DFT results

bare TiN(100) surface, surface Ti atom (bonded to 5 N and H; 0.1 Å below the adsorbate-free surface's top heavy atom) beside the adsorbed product of the step SiH2(NEt2)2 → SiH2(NEt2)* + NEt2*, θ = 0.86 nm⁻² | PBEsol ΔSCF on r2SCAN+rVV10 geometries (remark: its lab check passed, but had no case like this; the program warned about the relaxation's electronic state; its calibration, in a metal, may not carry over; the product may have lower forms) | Ti 2p3/2 core-level binding energy (CLBE, Fermi-level reference, aligned to one measured peak) 454.63 eV
fluorinated anatase TiO2(101) surface holding 5.2 bridging and 5.2 terminal F per nm², surface Ti atom (bonded to 2 F and 3 O, and to 2 O of the adsorbate; 1.0 Å below the adsorbate-free surface's top heavy atom) beside intact adsorbed acetylacetone (enol), θ = 0.86 nm⁻² | r2SCAN ΔSCF on r2SCAN+rVV10 geometries (remark: its lab check passed, but had no case like this; its calibration, in a metal, may not carry over; a bond of the surface opens; less sure, as electrons probably drifted into a level that the hole pulls down; functionals disagree widely; less sure for a transition metal in a compound) | Ti 2p3/2 BE (vs. E_vac of the adsorbate-free surface, one-point calibration to experiment) 465.92 eV